Computed values

HfNi9Ga2 (space group P4/mmm) by DFT-r2SCAN => net spin moment (with spin-orbit coupling) 1.41 μB per formula unit
Ti3Rh2Au (space group P4/mmm) by DFT-r2SCAN => net spin moment (with spin-orbit coupling) 1.76 μB per formula unit
Pd14AuZn (space group Amm2) by DFT-r2SCAN => net spin moment (with spin-orbit coupling) 3.69 μB per formula unit
La3PtSi2 (space group Pnma) by DFT-r2SCAN => net spin moment (with spin-orbit coupling) 0.83 μB per formula unit
CaY2Pt (space group Cmcm) by DFT-r2SCAN => net spin moment (with spin-orbit coupling) 1.09 μB per formula unit
Pd14AuTe (space group Amm2) by DFT-r2SCAN => net spin moment (with spin-orbit coupling) 1.80 μB per formula unit
Fe5Sb2 (space group Ibam) by DFT-r2SCAN => net spin moment (with spin-orbit coupling) 13.14 μB per formula unit
Nb3WSe8 (space group Cm) by r2SCAN+rVV10 => net spin moment (with spin-orbit coupling) 1.02 μB per formula unit
TaPd12Au3 (space group P4/mmm) by DFT-r2SCAN => net spin moment (with spin-orbit coupling) 0.76 μB per formula unit
Y5Zn2Te2 (space group Cmce) by r2SCAN+rVV10 => net spin moment (with spin-orbit coupling) 0.82 μB per formula unit
La5Zn2Bi (space group I4/mcm) by DFT-r2SCAN => net spin moment (with spin-orbit coupling) 0.61 μB per formula unit
Ba2Ca6Ir (space group Fm-3m) by DFT-r2SCAN => net spin moment (with spin-orbit coupling) 0.85 μB per formula unit
Sc4Hf (space group Cmmm) by DFT-r2SCAN => net spin moment (with spin-orbit coupling) 0.15 μB per formula unit
AuSc3N2 (space group P63/mmc) by DFT-r2SCAN => net spin moment (with spin-orbit coupling) 0.45 μB per formula unit
Sc6PdTe2 (space group P-62m) by DFT-r2SCAN => net spin moment (with spin-orbit coupling) 0.52 μB per formula unit
La4RhAsTe2 (space group P2/m) by r2SCAN+rVV10 => net spin moment (with spin-orbit coupling) 0.37 μB per formula unit
Ca4RhBi (space group C2/c) by DFT-r2SCAN => net spin moment (with spin-orbit coupling) 0.22 μB per formula unit
TaNi9Ga2 (space group P4/mmm) by DFT-r2SCAN => net spin moment (with spin-orbit coupling) 0.82 μB per formula unit
Ca4Au (space group Pm-3m) by DFT-r2SCAN => net spin moment (with spin-orbit coupling) 0.09 μB per formula unit
La6Ru2Ir (space group C2/m) by DFT-r2SCAN => net spin moment (with spin-orbit coupling) 0.37 μB per formula unit
K3CaNp2O9 (space group P3m1) by r2SCAN+U => net spin moment (with spin-orbit coupling) 0.94 μB per formula unit
Ba8Pd3Au (space group R-3m) by r2SCAN+rVV10 => net spin moment (with spin-orbit coupling) 0.60 μB per formula unit
La8IrSn2 (space group C2/m) by DFT-r2SCAN => net spin moment (with spin-orbit coupling) 0.61 μB per formula unit
Sc4RuBi (space group C2/c) by DFT-r2SCAN => net spin moment (with spin-orbit coupling) 0.86 μB per formula unit